DFT results

## HfO2/SiO2 on Si(001), O atom (bonded to 3 Hf at 2.09 to 2.17 Å; 4.8 Å from the defect's centre; 3.3 Å into the amorphous HfO2 from the SiO2/HfO2 interface nearest the channel's upper face) at an O vacancy (charge 0; 2.7 Å into the amorphous HfO2 from the SiO2/HfO2 interface nearest the channel's upper face) in a stack
HSE06 ΔSCF results
remark: atoms' shifts narrowly missed their lab check; one small model of the interface; includes this model's interface dipole
O 1s core-level shift relative to the mean binding energy inside the defect-free amorphous SiO2 on the channel's upper face: -1.58 eV